{"formula": "Bi2Sb2STe5", "sg": "R3m", "xc": "r2SCAN+D3(BJ)", "formation enthalpy [eV per atom]": -0.22}
{"formula": "CdHg3Zn4S8", "sg": "P3m1", "xc": "r2SCAN+rVV10", "formation enthalpy [eV per atom]": -0.68}